Ti2FeSi2 in C2/m (double counting: fixed, kelvin: 600) was studied in r2SCAN+DMFT at 600 K with a fixed double counting, paramagnetic, where its DMFT bandgap E_g in the PM phase equals 0.0 eV and its mass enhancement m*/m from DFT+DMFT equals 1.23.
O3-NaCrO2 in R-3m (double counting: following, kelvin: 600) was studied in r2SCAN+DMFT at 600 K, paramagnetic, where its DMFT bandgap E_g in the PM phase equals 3.0 eV, its largest dynamically screened local magnetic moment along a single axis in the paramagnetic phase (DMFT) equals 2.90 Bohr magnetons and its largest equal-time local moment ⟨m_z²⟩^(1/2) from dynamical mean-field theory (DMFT) equals 3.04 Bohr magnetons.
Ca2NiWO6 in P21/c (double counting: following, kelvin: 600) was studied in r2SCAN+DMFT at 600 K, paramagnetic, where its DMFT bandgap E_g in the PM phase equals 3.4 eV, its largest dynamically screened local magnetic moment along a single axis in the paramagnetic phase (DMFT) equals 1.86 Bohr magnetons and its largest equal-time local moment ⟨m_z²⟩^(1/2) from dynamical mean-field theory (DMFT) equals 1.90 Bohr magnetons.
Within r2SCAN+DMFT at 600 K with a fixed double counting, paramagnetic, L10 NiPt (double counting: fixed, kelvin: 600) is found to have a DMFT bandgap E_g in the PM phase of 0.0 eV. Experimentally, Pt0.5Ni0.5 (alloy, disordered fcc, Fm-3m) has a band gap of 0 eV (a metal, no gap).
Within r2SCAN+DMFT at 600 K, paramagnetic, NiTaO4 in I4_1md (double counting: following, kelvin: 600) is found to have a DMFT bandgap E_g in the PM phase of 0.0 eV, a largest dynamically screened local magnetic moment along a single axis in the paramagnetic phase (DMFT) of 0.90 Bohr magnetons and a largest equal-time local moment ⟨m_z²⟩^(1/2) from dynamical mean-field theory (DMFT) of 1.36 Bohr magnetons.
Within r2SCAN+DMFT at 600 K, paramagnetic, Ag2CuRuO4 in P2/m (double counting: following, kelvin: 600) is found to have a DMFT bandgap E_g in the PM phase of 0.0 eV, a largest dynamically screened local magnetic moment along a single axis in the paramagnetic phase (DMFT) of 1.62 Bohr magnetons and a largest equal-time local moment ⟨m_z²⟩^(1/2) from dynamical mean-field theory (DMFT) of 2.00 Bohr magnetons.
Dy2MnTcO6 in P2_1/c (double counting: following, kelvin: 600) was studied in PBEsol+DMFT at 600 K, paramagnetic (remark: 4f levels left out; 4f moments left out), where its DMFT bandgap E_g in the PM phase equals 1.9 eV, its largest dynamically screened local magnetic moment along a single axis in the paramagnetic phase (DMFT) equals 4.80 Bohr magnetons and its largest equal-time local moment ⟨m_z²⟩^(1/2) from dynamical mean-field theory (DMFT) equals 4.79 Bohr magnetons.